Q: What does HISS give for orthorhombic LuFeO3 (space group Pnma) (on the r2SCAN+U structure)?
A: The calculated VBM–CBM gap is 4.7 eV.
In the lab, LuFeO3 (Pnma) shows an optical gap of 2.06 eV (orthorhombic perovskite, powder, direct-transition Tauc fit, UV-vis absorbance).